formula & symmetry & functional & relative energy of the rutile phase [meV per atom] \\
\hline
orthorhombic calcium dichloride & Pnnm & DFT-r2SCAN & 1 \\
cubic cadmium(II) fluoride & - & DFT-r2SCAN & 47 \\